First-principles data

Formula	Symmetry	System	Method	Strain along the (001) plane normal [%]
Ba₂TiSnS₆	P4mm	-1.6% biaxial strain in the (001) plane	r²SCAN	3.107